| Formula | Symmetry | Theory | Remark | Heat of formation [eV/atom] | measured |
|---|---|---|---|---|---|
| In6As2PSb3 | No. 12 | rev-vdW-DF2 | doubtful: it includes the strain energy of another functional's geometry | 0.0 | - |
| Hf2Zn2Sn | No. 65 | PBEsol | - | -0.3 | - |
| Nb4CN3 | No. 10 | r2SCAN+SOC | - | -1.1 | - |
| Ba2MgF6 | No. 164 | HSE06 | - | -3.9 | - |
| NbMoGe4 | No. 12 | r2SCAN | - | -0.2 | - |
| B4PNSb2 | R3m | HSE06 | - | 0.5 | - |
| Cs2CaCd2Se4 | No. 12 | r2SCAN+D3(BJ)-ATM | - | -1.4 | - |
| tricopper silicide | No. 25 | PBEsol | - | -0.1 | Cu3Si (phase not stated): formation enthalpy = -13.6 kJ/mol, or -0.0352 eV/atom |
| Hf3TaCN3 | Pm-3m | HSE06 | - | -1.4 | - |
| A15 W3Si | - | RPA@PBEsol | doubtful: it includes the strain energy of another functional's geometry | 0.0 | - |
| BaYAgTe3 | No. 63 | r2SCAN | - | -1.5 | - |
| GaAl2As2Bi | No. 119 | PET-MAD-S 1.6 (machine-learned potential) | - | -0.3 | - |